compound; symmetry; case; functional; remark; arsenic-75 quadrupolar coupling constant CQ [MHz]; local spin population from Voronoi analysis [electrons]
zinc-blende GaAs; F-43m; Sn on Ga's site next to a vacancy of As, charge +1, spin 1/2, about Cs symmetry, nucleus: As with 4 Ga at 2.44 to 2.50 Å, 2.5 Å from the atom with the most spin; PBEsol on HSE06 geometries; this charge is never the stable one; 21.4; 0.048